{"formula": "BiZnNbO₆ (bismuth zinc niobium oxide)", "sg": "P-42₁m", "xc": "r²SCAN", "density ρ [g/cm3]": 7.01, "decomposition energy ΔEd (compound minus competing phases) [meV/atom]": 88, "E_coh per atom [eV per atom]": 4.84}
{"formula": "CuGe₆Te₇", "sg": "R3", "xc": "r2SCAN+rVV10", "enthalpy of formation [eV per atom]": -0.02}